Calculated properties

According to r2SCAN meta-GGA, Nb2N2SO (P-1) has a formation energy referenced to the P21/c phases of NbNO and NbNS of 55.16 meV atom⁻¹.